DFT results

According to GGA-PBEsol, a Co_Sc substitutional defect at the Σ3 (112)[1-10] symmetric tilt GB in Al₃Sc (L1_2) (one solute atom per 1.64 nm²) (remark: not checked against measurements) has a segregation energy at the most stable site, relative to a substitutional site in bulk Al₃Sc (negative = favorable segregation) of -1.22 eV.